DFT results

| crystal | system | functional | remark | ETS − EIS, with the reactants adsorbed separately as the initial state [eV] |
|---|---|---|---|---|
| HCOOH* + O* -> HCOO* + OH* on Mo (111) | - | RPBE//rev-vdW-DF2 | the top lies below the separated reactants or products | -0.12 |
| surface reaction H₂_ads + O_ads → OH_ads + H_ads on Ru(0001) | - | RPBE//rev-vdW-DF2 | - | 1.08 |
| the reaction Rh(EtCp)(chd)* + O* → Rh(chd)* + cyclo[C(CH2CH3)(O)CHCHCHCH]* on Rh(111) | chd: 1,3-cyclohexadiene | optB88-vdW//rev-vdW-DF2 | the same calculation in rev-vdW-DF2 missed its lab check; the path may rise further; a lower path, on which other bonds change too, may exist; only an estimate, as no saddle converged | 0.77 |